Calculated properties

- In 4-atom cluster supported on TiN(111) with a complete F layer occupying the next layer of N sites, unreacted on the surface: r2SCAN+rVV10 (remark: this method missed its lab check; an idealized termination) E(heaped or upright) − E(flat-lying) 0.51 eV
- Re_3/ZnO(101̄0) (wurtzite, bare surface), unreacted on the surface: DFT-PBEsol (remark: the same calculation in r2SCAN+rVV10 missed its lab check; rests on an intact structure that is metastable against reacting with the surface; the flat form may be barely stable, or a saddle) E(heaped or upright) − E(flat-lying) -0.15 eV
- a 6-atom Fe cluster on bare AlN(10-10), unreacted with the surface: HSE06+D3(BJ)//r2SCAN+rVV10 (remark: the same calculation in r2SCAN+rVV10 missed its lab check; a larger cell may hold a lower, longer shape; the program warned about an electronic state; the flat form isn't level) E(heaped or upright) − E(flat-lying) 0.15 eV
- Zn_3 supported on Si(100)(2×1)-H, two H per dimer (one on each dimer atom), unreacted on the surface: rev-vdW-DF2 (remark: the same calculation in r2SCAN+rVV10 missed its lab check) E(heaped or upright) − E(flat-lying) -0.19 eV
- a 6-atom Mn cluster on Ag(111), unreacted with the surface: DFT-PBEsol (remark: the same calculation in r2SCAN+rVV10 missed its lab check) E(heaped or upright) − E(flat-lying) 0.04 eV
- Sn_5 cluster on the clean ZrN(100) surface, unreacted on the surface: RPBE (remark: the same calculation in r2SCAN+rVV10 missed its lab check; the program warned about an electronic state) E(heaped or upright) − E(flat-lying) 0.33 eV
- 3-atom Sb cluster on the Rh(111) surface, unreacted on the surface: DFT-PBEsol (remark: the same calculation in r2SCAN+rVV10 missed its lab check) E(heaped or upright) − E(flat-lying) 3.15 eV
- Zn_4 cluster on the clean RuAl(110) surface, unreacted on the surface: RPBE (remark: the same calculation in r2SCAN+rVV10 missed its lab check; a larger cell may hold a lower, longer shape) E(heaped or upright) − E(flat-lying) 0.60 eV